TlCsO2 (R3m, rhombohedral) by PET-OMAD-S (machine-learned potential) → c44 13.57 GPa, VRH Poisson's ratio 0.365, aggregate compressional wave velocity V_P 3.508 km s⁻¹, transverse sound velocity v_t of the polycrystalline aggregate 1.617 km s⁻¹, Θ_D (elastic) 207.1 K